With HSE, we obtain for a neutral native Sn interstitial (Sn_i) in Sn2Ge6SeTe7 in P1 (32-atom supercell, referenced to the pure elements) (remark: doubtful: it includes the strain energy of another functional's geometry) an E_form of 2.8 eV.
Calculations on a neutral S-on-Se antisite (site 1 of 3) in TaSn2S3Se3 in P3m1 (36-atom cell, from the pure elements) with LDA (remark: doubtful: it includes the strain energy of another functional's geometry) yield an E_form of -0.3 eV.
Calculations on neutral antisite Te on the Se sublattice (TeSe) in Zn4SeTe3 in P3m1 (32-atom supercell, referenced to the pure elements) with r²SCAN yield an E_form of 0.4 eV.
With rMS-RPBEl, we obtain for a neutral missing Te atom (VTe) (site 4 of 4) in CdZn6Se3Te4 in R3m (42-atom supercell, referenced to the pure elements) (remark: doubtful: it includes the strain energy of another functional's geometry) an E_form of 3.0 eV.
With SCAN+rVV10, we obtain for a neutral In interstitial in In2Al4P5Sb in P3m1 (36-atom cell, from the pure elements) (remark: doubtful: it includes the strain energy of another functional's geometry) an E_form of 3.5 eV.
Calculations on a neutral native N interstitial (N_i) in Y4GaN3 in P63/mmc (48-atom supercell, referenced to the pure elements) with GGA-PBEsol yield an E_form of -0.3 eV.
Calculations on a neutral Mg-on-Ca antisite (17-fold site) in Ca3Mg3In8 in C2/m (28-atom cell, from the pure elements) with MACE-MPA-0 (machine-learned potential) yield an E_form of 1.6 eV.
Calculations on a neutral Se interstitial in Y4TeSe2 in R-3m (28-atom cell, from the pure elements) with rev-vdW-DF2 (remark: doubtful: it includes the strain energy of another functional's geometry) yield an E_form of -3.3 eV.